Computed values

C₁₆H₂₄N₂NiO₁₄S₂ (P1̄) / r²SCAN+rVV10 / opposite-spin valence band edge below the VBM 0.00 eV / opposite-spin conduction band edge above the CBM 0.00 eV
CsPuGeSe₃ (P2₁/m) / r²SCAN+rVV10 / opposite-spin valence band edge below the VBM 0.71 eV / opposite-spin conduction band edge above the CBM 0.02 eV
RbBaCrO₄ (Pnma) / r²SCAN+U / opposite-spin valence band edge below the VBM 2.51 eV / opposite-spin conduction band edge above the CBM 0.85 eV
Cs₂RbCrO₄ (C2) / r²SCAN+U / opposite-spin valence band edge below the VBM 2.47 eV / opposite-spin conduction band edge above the CBM 0.83 eV
Rb₂KWF₆ (Fm3̄m) / r²SCAN+U / opposite-spin valence band edge below the VBM 4.08 eV / opposite-spin conduction band edge above the CBM 0.27 eV
Na₃AgF₆ (P2₁/c) / r2SCAN / opposite-spin valence band edge below the VBM 0.84 eV / opposite-spin conduction band edge above the CBM 4.49 eV
Rb₃AcU₂Te₆ (C2/m) / r²SCAN+rVV10 / opposite-spin valence band edge below the VBM 1.51 eV / opposite-spin conduction band edge above the CBM 0.29 eV
LiMgPdF₆ (P4₂nm) / r2SCAN / opposite-spin valence band edge below the VBM 1.12 eV / opposite-spin conduction band edge above the CBM 0.56 eV
PaPuCl₅ (P2₁/m) / r²SCAN+rVV10 / opposite-spin valence band edge below the VBM 3.84 eV / opposite-spin conduction band edge above the CBM 0.20 eV
ScPuS₃ (Pnma) / r2SCAN / opposite-spin valence band edge below the VBM 0.85 eV / opposite-spin conduction band edge above the CBM 0.77 eV
Cu(SO₂)₂(PF₆)₂ (Fdd2) / r2SCAN / opposite-spin valence band edge below the VBM 0.53 eV / opposite-spin conduction band edge above the CBM 1.45 eV
Cs₃CaNp₂O₉ (P3m1) / r²SCAN+U / opposite-spin valence band edge below the VBM 0.02 eV / opposite-spin conduction band edge above the CBM 0.05 eV